the reaction H2O* → OH* + H* on Ru(0001) precovered with 3.1 Me-amd per nm², 1.59 nm² cell, Me-amd: N,N'-dimethylacetamidinate by r²SCAN+rVV10//rev-vdW-DF2 (remark: the same calculation in rev-vdW-DF2 missed its lab check on clean surfaces' barriers; any barrier to entering the layer is left out) → energy of the transition state relative to the gas-phase reactant -0.09 eV
reaction TiCpCl3* → TiCpCl2* + Cl* on Al-terminated Al3Ti(110) precovered with 7.1 CH3 per nm², 1.4 nm² of surface per periodic cell by r²SCAN+rVV10//rev-vdW-DF2 (remark: the same calculation in rev-vdW-DF2 missed its lab check on clean surfaces' barriers; the layer has a lower arrangement that the search missed; the saddle has no imaginary mode on a rigid slab; the program warned about an electronic state; the search may have missed a lower arrangement of the layer; the layer is metastable) → energy of the transition state relative to the gas-phase reactant 0.26 eV